Calculated properties

Compound & Case & Method & Remark & Length of the shortest aluminum–ruthenium bond [Å] & Largest bond length d(Al–Ru) [Å] & Shortest Al–Al bond length [Å] & Largest bond length d(Al–Al) [Å] & Length of the Al-Mg bond to the adsorbed species [Å] \\
\hline
bare, unpassivated (110) RuAl & surface Al atom (bonded to 6 Ru and 4 Al, and to Mg of the adsorbate; 0.1 Å below the adsorbate-free surface's top heavy atom; one of 2 alike) beside intact adsorbed MgCp2, coverage 1.00 per nm² & r2SCAN+rVV10 & partly dissociated, with a bond stretched by over 18%; at best metastable, as a reacted form is lower & 2.52 & 2.60 & 2.88 & 3.00 & 3.01 \\